β-SiC, Zn dopant on a Si site (ZnSi), uncharged, 2 unpaired e⁻ by r²SCAN + T-matrix (remark: not checked against measurements; leaves out scattering by the defect's spin or reorientation; rough, as its spin state depends on the k-points) => lowest resonant phonon-scattering frequency, sharp or broad, from the scattering phase shifts 4.1 THz
AlN, substitutional bismuth impurity at the aluminum site, uncharged by HSE06 (partly with r²SCAN force constants) + T-matrix (remark: not checked against measurements) => lowest resonant phonon-scattering frequency, sharp or broad, from the scattering phase shifts 2.3 THz